Computed values

With DFT (r2SCAN), we obtain for an O atom (neighbours Zn at 1.90 Å (which has 4 O), In at 2.07 Å (5 O), In at 2.08 Å (4 O); 2.48 Å from the defect) at an O vacancy holding two H (charge +1; as two H on metals; the missing O was bonded to 2 In and 1 Ga; nearest metals Ga at 1.7 Å, In at 2.0 Å, In at 2.4 Å, Ga at 3.3 Å and Zn at 3.9 Å) in low-density amorphous InGaZnO4 (4.75 g/cm³) (remark: a learned potential made the glass; the structure isn't a minimum in HSE06; this form is never the stable one in HSE06) a ¹⁷O isotropic hyperfine coupling constant of -37.2 MHz, a principal value of A(¹⁷O) with the smallest magnitude of -28.1 MHz, a ¹⁷O hyperfine principal value (intermediate in magnitude) of -28.9 MHz and a principal ¹⁷O hyperfine coupling constant of largest magnitude of -54.5 MHz.